Simulation summary

rhombohedral MgTi3Rh4 (space group R-3m, no. 166) was studied in r2SCAN meta-GGA, where its interband contribution to ε2 at 0.5 eV equals 49, its interband contribution to ε2 at 0.75 eV equals 24, its interband contribution to ε2 at 1 eV equals 22, its interband contribution to ε2 at 1.25 eV equals 22, its interband contribution to ε2 at 1.5 eV equals 20 and its interband contribution to ε2 at 2 eV equals 17.
tetragonal Nb4NiGe (space group P4/mcc, no. 124) was studied in r2SCAN meta-GGA, where its unscreened intraband plasma energy equals 2.52 eV, its lowest unscreened intraband plasma energy over electric-field directions equals 2.08 eV, its lowest plasmon excitation energy equals 19.18 eV, its solar-weighted absorptance of an optically thick sample equals 40 %, its visible light transmittance of a 10 nm film equals 17 % and its spectral width of the indefinite-permittivity range equals 0.00 eV.
Ca6PtAs2 (space group P-62m) was studied in r2SCAN+rVV10, where its net spin magnetic moment including spin–orbit interaction equals 0.50 μB per formula unit.
Within r2SCAN+U, trigonal CuCoIrO6 (space group P31c, no. 159) is found to have an enthalpy of formation of -0.80 eV atom⁻¹.
tetragonal Ba3SrCa2Mo2O12 (space group P-4m2, no. 115) was studied in r2SCAN meta-GGA, where its Ba 5p orbital occupancy per atom equals 5.9, its Ba 5p-band center vs. VBM (occupied states) equals -10.83 eV, its Mo 4d orbital occupancy per atom equals 3.3, its Mo 4d-band center vs. VBM (occupied states) equals -3.98 eV, its O 2p orbital occupancy per atom equals 5.1 and its O 2p-band center vs. VBM (occupied states) equals -1.80 eV.
Within r2SCAN+rVV10, orthorhombic Rb4Au2BiP (space group Amm2, no. 38) is found to have a principal component of the electric field gradient at the bismuth site of -33.4 ×10²¹ V/m², a quadrupole asymmetry parameter for bismuth of 0.18, an unsigned quadrupole coupling constant (QCC) of Bi of 341 MHz, a maximum bismuth nuclear quadrupole resonance (NQR) frequency of 56.7 MHz, a principal component of the electric field gradient at the phosphorus site of -3.62 ×10²¹ V/m² and a quadrupole asymmetry parameter for phosphorus of 0.08.
monoclinic LiCe2Ag3S6 (space group C2/m, no. 12) was studied in r2SCAN meta-GGA, where its shortest Ce–S bond length equals 2.58 Å, its shortest Ag–S bond length equals 2.59 Å and its shortest Li–S bond length equals 2.68 Å.
SrSc2S3 (space group P-3m1) was studied in r2SCAN meta-GGA, where its principal component of the electric field gradient at the strontium site equals -3.79 ×10²¹ V/m², its quadrupole asymmetry parameter for strontium equals 0.00, its unsigned quadrupole coupling constant (QCC) of Sr equals 27.9 MHz, its maximum strontium nuclear quadrupole resonance (NQR) frequency equals 4.65 MHz, its principal component of the electric field gradient at the scandium site equals 0.25 ×10²¹ V/m² and its quadrupole asymmetry parameter for scandium equals 0.00.
Within HSE06 hybrid DFT, cubic SrLa2Se4 (space group Fd-3m, no. 227) is found to have a calculated lowest direct bandgap of 3.16 eV and a calculated band gap including spin-orbit coupling of 3.05 eV.
orthorhombic UHfS4 (space group Imma, no. 74) was studied in r2SCAN+rVV10, where its local magnetic moment on U equals 1.87 μB and its local magnetic moment on Hf equals 0.03 μB.
hexagonal Ta4InC2S (space group P-6m2, no. 187) was studied in r2SCAN meta-GGA, where its cell volume per atom equals 14.6 A^3/atom.
NbPd12Sn3 (space group P4/mmm) was studied in r2SCAN meta-GGA, where its DOS at EF equals 0.19 per eV per atom.
Within r2SCAN+rVV10, Ho4Sb3 (space group I-43d) is found to have an incompressibility of 76 GPa.
Within r2SCAN meta-GGA, PtAuTeO6 (space group C2/c) is found to have a cell volume per atom of 12.8 A^3/atom.
Within r2SCAN+rVV10 shifted to the HSE06 gap, triclinic C15H12N6OPbS2 (space group P-1, no. 2) is found to have a refractive index in the long-wavelength limit of 1.91, an ion-clamped dielectric constant of 3.63, a refractive index at a wavelength of 589 nm of 1.98, a long-wavelength birefringence of 0.270, an optical birefringence at 589 nm of 0.321 and an Abbe number of 15.
Within r2SCAN meta-GGA, triclinic Li4As2O7 (space group P-1, no. 2) is found to have a C44 of 29.7 GPa, a C55 of 35.6 GPa, a C66 of 26.8 GPa, a C14 of 1.2 GPa, a C15 of -3.5 GPa and a C16 of -8.0 GPa.
Within r2SCAN meta-GGA, tetragonal IrZnIn4 (space group I4/mcm, no. 140) is found to have a spectral position of the reflectivity minimum of 660 nm and a reflectivity at the dip of 47 %.
monoclinic CuNpBr6 (space group C2, no. 5) was studied in r2SCAN+rVV10, where its cell volume per atom equals 31.9 A^3/atom.
Within r2SCAN meta-GGA, tetragonal Ba5Mg4Si4 (space group I4/m, no. 87) (remark: elastically unstable) is found to have a C16 of 15.8 GPa.
orthorhombic V12Co3Ni (space group Pmmm, no. 47) was studied in r2SCAN meta-GGA, where its enthalpy of formation equals -0.16 eV atom⁻¹.
tetragonal Sr2Ag4ZnIn3 (space group P-4m2, no. 115) was studied in r2SCAN meta-GGA, where its enthalpy of formation equals -0.28 eV atom⁻¹.
Within r2SCAN with spin–orbit coupling, tetragonal TlAlPo2 (space group I4/mcm, no. 140) is found to have a valence-band spin splitting of 0.00 meV, a spin-splitting coefficient αVB of 0.00 eV Å, a spin splitting ΔCB of 0.00 meV and a spin-splitting strength α in the conduction band of 0.00 eV Å.
rhombohedral PtRhTe3 (space group R-3m, no. 166) was studied in HSE06 hybrid DFT, where its calculated band gap equals 0.00 eV.
triclinic LiAlMo2O8 (space group P-1, no. 2) was studied in r2SCAN meta-GGA, where its electron density-of-states effective mass equals 10 mₑ, its NC (300 K) equals 8e+20 cm⁻³, its spacing of the two lowest CBs equals 0.00 eV, its hole mass equals 12 mₑ, its valence-band density-of-states effective mass equals 14 mₑ and its effective density of states in the valence band at 300 K equals 1.4e+21 cm⁻³.
monoclinic CeAm5N6 (space group C2/m, no. 12) was studied in r2SCAN meta-GGA, where its total magnetic moment per atom equals 2.58 Bohr magnetons per atom.
Within r2SCAN meta-GGA, triclinic CoNi2Pt6 (space group P-1, no. 2) is found to have a saturation magnetization of 0.57 T and a spin polarisation at the Fermi level of -51 %.
Within r2SCAN meta-GGA, rhombohedral Y8Ge3AsS4 (space group R-3m, no. 166) is found to have an unsigned quadrupole coupling constant (QCC) of As of 17.0 MHz and a maximum arsenic nuclear quadrupole resonance (NQR) frequency of 8.52 MHz.
Within r2SCAN meta-GGA, tetragonal Pt2MnAl (space group P4/mmm, no. 123) is found to have a (ρλ)_max (worst transport axis) of 38.8 ×10⁻¹⁶ Ω m².
Within r2SCAN with spin–orbit coupling, triclinic C42H24N4 (space group P-1, no. 2) is found to have a valence-band spin splitting of 0.00 meV, a spin-splitting coefficient αVB of 0.00 eV Å, a spin splitting ΔCB of 0.00 meV and a spin-splitting strength α in the conduction band of 0.00 eV Å.
orthorhombic Na2InMoF8 (space group Cmmm, no. 65) was studied in r2SCAN+U, where its electron effective mass equals 0.77 mₑ.
Within r2SCAN+U, monoclinic NiAl2O4 (space group Cm, no. 8) is found to have an enthalpy of formation of -2.76 eV atom⁻¹. Experiment gives NiAl2O4 (cubic, Fd-3m) a formation enthalpy of -1920.5 kJ/mol (298 K).
Within r2SCAN meta-GGA, tetragonal RbF2 (space group I4/mmm, no. 139) is found to have a maximum spin moment within an atomic sphere of 0.48 μB.